Interstitial Fe in HfO2 (space group P42/nmc) was studied in DFT-r2SCAN, where its distance from the Fe atom to its nearest neighbour, O (charge +6) equals 1.77 Å, its distance from the Fe atom to its nearest neighbour, O (charge +4) equals 1.79 Å, its distance from the Fe atom to its nearest neighbour, O (charge +3) equals 1.87 Å, its distance from the Fe atom to its nearest neighbour, O (charge +2) equals 1.96 Å and its distance from the Fe atom to its nearest neighbour, O (charge 0) equals 2.09 Å. An O atom (bonded to 2 Ga and 1 Zn; 2.64 Å from the defect) at an O vacancy holding one H (charge +1; as H on metal; the missing O was bonded to 3 Ga; nearest metals Ga at 1.9 Å, Ga at 2.4 Å, Ga at 2.6 Å, Ga at 3.0 Å and Zn at 3.3 Å) in amorphous Ga-Zn-O with Ga:Zn = 2:1 was studied in DFT-r2SCAN (remark: not checked against measurements; a learned potential made the glass; includes a lasting rearrangement of the glass; without the cell's charged background, about 0.2 eV higher per unit of positive charge; with the core hole its sign may differ), where its initial-state O 1s binding-energy shift (relative to its element's mean in the defect-free film) equals -0.31 eV and its initial-state O 1s binding-energy shift (relative to the same atom without the defect) equals -0.27 eV. Within harmonic transition-state theory on RPBE//rev-vdW-DF2, the elementary step Nb(CH3O)* + H* → Nb* + CH3OH* on NbSi2(10-12) with Si termination (remark: the surface itself rearranges; a much lower path may exist) is found to have a log10 of the backward rate constant in s⁻¹ (300 °C, per site at unit coverages) of 8.6. Within PBEsol on HSE06 geometries, the vacancy-aluminum pair (V_Si–Al_Si) in Si (q = -2, S = 1/2, ~C_2h) is found to have a net spin on all the Al atoms of 0.03 electrons and a net spin on all the Si atoms of 0.97 electrons.